graftonite Fe3(PO4)2 [P21/c] by r2SCAN+U => mean Fe Bader volume 11.0 Å³, mean P Bader volume 2.7 Å³, mean O Bader volume 14.1 Å³
Pt3Au2Ga8 [Cmmm, orthorhombic] by DFT (r2SCAN) => mean Pt Bader volume 21.2 Å³, mean Au Bader volume 23.6 Å³, mean Ga Bader volume 14.4 Å³
Na3IrCl7 [Cm, monoclinic] by r2SCAN+rVV10 => mean Na Bader volume 9.7 Å³, mean Ir Bader volume 14.1 Å³, mean Cl Bader volume 32.1 Å³
C12H6Br4 [C2/c, monoclinic] by r2SCAN+rVV10 => mean C Bader volume 10.2 Å³, mean H Bader volume 6.5 Å³, mean Br Bader volume 36.9 Å³
SrPt4In [F-43m, cubic] by DFT (r2SCAN) => mean Sr Bader volume 15.7 Å³, mean Pt Bader volume 19.8 Å³, mean In Bader volume 18.8 Å³
Eu3Ga2As4 [C2/c] by r2SCAN+rVV10 => mean Eu Bader volume 21.4 Å³, mean Ga Bader volume 16.4 Å³, mean As Bader volume 32.5 Å³
CaCuSeF [P4/nmm] by DFT (r2SCAN) => mean Ca Bader volume 12.3 Å³, mean Cu Bader volume 13.2 Å³, mean Se Bader volume 26.8 Å³, mean F Bader volume 12.9 Å³
ZrTiIn2 [P4/mmm, tetragonal] by DFT (r2SCAN) => mean Zr Bader volume 18.1 Å³, mean Ti Bader volume 14.5 Å³, mean In Bader volume 25.0 Å³
TiCoPd2 [P4/mmm] by DFT (r2SCAN) => mean Ti Bader volume 9.4 Å³, mean Co Bader volume 12.5 Å³, mean Pd Bader volume 16.7 Å³
Ba5Sr2Ag [Pbam, orthorhombic] by DFT (r2SCAN) => mean Ba Bader volume 57.5 Å³, mean Sr Bader volume 51.6 Å³, mean Ag Bader volume 54.2 Å³
RbLiI2Br6 [P1, triclinic] by r2SCAN+rVV10 => mean Rb Bader volume 28.2 Å³, mean Li Bader volume 4.2 Å³, mean I Bader volume 35.7 Å³, mean Br Bader volume 39.5 Å³
Mg3Sn [P63/mmc] by DFT (r2SCAN) => mean Mg Bader volume 11.2 Å³, mean Sn Bader volume 55.0 Å³
LiCd3 [P6_3/mmc, hexagonal] by DFT (r2SCAN) => mean Li Bader volume 3.8 Å³, mean Cd Bader volume 24.8 Å³
MoRh4Pt2 [P1] by DFT (r2SCAN) => mean Mo Bader volume 12.1 Å³, mean Rh Bader volume 14.0 Å³, mean Pt Bader volume 16.2 Å³
CaNi6Sb4 [P-6m2, hexagonal] by DFT (r2SCAN) => mean Ca Bader volume 13.2 Å³, mean Ni Bader volume 13.5 Å³, mean Sb Bader volume 21.7 Å³
SrAuZnSn2 [I-4m2, tetragonal] by DFT (r2SCAN) => mean Sr Bader volume 20.8 Å³, mean Au Bader volume 28.1 Å³, mean Zn Bader volume 18.7 Å³, mean Sn Bader volume 28.6 Å³
Ba3NiSb2O9 [P-3m1, trigonal] by r2SCAN+U => mean Ba Bader volume 21.1 Å³, mean Ni Bader volume 8.9 Å³, mean Sb Bader volume 8.9 Å³, mean O Bader volume 12.7 Å³
Ra2Cu3O4Br2 [I4/mmm, tetragonal] by r2SCAN+U => mean Ra Bader volume 29.1 Å³, mean Cu Bader volume 13.3 Å³, mean O Bader volume 14.5 Å³, mean Br Bader volume 41.5 Å³
Sr2AgAu3In4 [P-4m2, tetragonal] by DFT (r2SCAN) => mean Sr Bader volume 20.6 Å³, mean Ag Bader volume 24.3 Å³, mean Au Bader volume 30.3 Å³, mean In Bader volume 23.3 Å³
Ba6PtAg3 [P2_1/c, monoclinic] by DFT (r2SCAN) => mean Ba Bader volume 37.9 Å³, mean Pt Bader volume 44.1 Å³, mean Ag Bader volume 51.8 Å³
Fr2WI6 [Fm-3m, cubic] by r2SCAN+U+rVV10 => mean Fr Bader volume 42.9 Å³, mean W Bader volume 16.6 Å³, mean I Bader volume 47.0 Å³
Sr3Ge4Si2 [C2/m] by DFT (r2SCAN) => mean Sr Bader volume 20.1 Å³, mean Ge Bader volume 28.6 Å³, mean Si Bader volume 25.6 Å³
YNiBi [P63mc] by DFT (r2SCAN) => mean Y Bader volume 16.1 Å³, mean Ni Bader volume 18.1 Å³, mean Bi Bader volume 31.2 Å³
Y2Ni3 [Fdd2] by DFT (r2SCAN) => mean Y Bader volume 15.9 Å³, mean Ni Bader volume 18.3 Å³
SnGe2Si [I-42d, tetragonal] by DFT (r2SCAN) => mean Sn Bader volume 27.9 Å³, mean Ge Bader volume 25.4 Å³, mean Si Bader volume 19.8 Å³
Hf4Zn3In [Pmmm] by DFT (r2SCAN) => mean Hf Bader volume 17.2 Å³, mean Zn Bader volume 18.9 Å³, mean In Bader volume 23.7 Å³
Zr2CrAl3 [P6_3/mmc, hexagonal] by DFT (r2SCAN) => mean Zr Bader volume 17.3 Å³, mean Cr Bader volume 18.4 Å³, mean Al Bader volume 17.8 Å³
Ce3N2Te2 [C2/m] by DFT (r2SCAN) => mean Ce Bader volume 20.3 Å³, mean N Bader volume 15.5 Å³, mean Te Bader volume 40.9 Å³
K2As3 [Fmmm] by r2SCAN+rVV10 => mean K Bader volume 22.5 Å³, mean As Bader volume 36.3 Å³
La6Ru2Sn [C2/m, monoclinic] by DFT (r2SCAN) => mean La Bader volume 27.2 Å³, mean Ru Bader volume 27.6 Å³, mean Sn Bader volume 46.8 Å³
P2N7H12Br [P-1] by r2SCAN+rVV10 => mean P Bader volume 3.5 Å³, mean N Bader volume 17.9 Å³, mean H Bader volume 3.4 Å³, mean Br Bader volume 39.8 Å³
C20O2I2F8 [P2_1/c, monoclinic] by r2SCAN+rVV10 => mean C Bader volume 8.6 Å³, mean O Bader volume 16.8 Å³, mean I Bader volume 39.9 Å³, mean F Bader volume 14.9 Å³